Calculated properties

bare Ru(0001), (1-ethyl-1,4-cyclohexadiene)(ethylbenzene)ruthenium adsorbed on a full inhibitor layer of acetic acid (bound by AcOH → C2H3O2* + ½ H2; 7.6 per nm²), less one molecule per cell,, 1.57 nm² cell, gas at 10 Pa
functional: transition-state theory on rev-vdW-DF2//r2SCAN+rVV10
remark: not checked against measurements; with estimated vibrations
lg θ$_{eq}$ for molecular adsorption at 250 °C, with no reactions considered: -11.1